DFT-LDA gives the (10-10) surface plane of MnFeTe2 (P-3m1) (10.8 Å film) a magnetization M of 1.33 μ_B/atom.
rev-vdW-DF2 gives a two-dimensional crystal of Fe2AsI (P4mm) (1 layer) a magnetization M of 1.22 μ_B/atom.
DFT (PBE) gives the (110) surface plane of FePt2Ni (Pmmm) (8.6 Å film) a magnetization M of 1.11 μ_B/atom.
When MnAu2Al (Fm-3m) is measured, the saturation moment per atom is 1.05 μB (L21, spontaneous magnetisation at 4.2 or 5 K). LDA (VWN) predicts that L21 MnAu2Al has a magnetization M of 0.95 μ_B/atom.
DFT (PBEsol) gives the (100) surface plane of Ni2MnGa (I4/mmm) (7.5 Å film) a magnetization M of 1.06 μ_B/atom.
DFT (PBEsol) gives CuAu-I-type PtMn (remark: not the ground state) a magnetization M of 2.12 μ_B/atom.
DFT (PBEsol) gives the (11-20) surface plane of L11 CoPt (9.3 Å film) a magnetization M of 1.12 μ_B/atom.
DFT (PBE) gives the (110) surface plane of Ni (nickel) (11.2 Å film) a magnetization M of 0.67 μ_B/atom.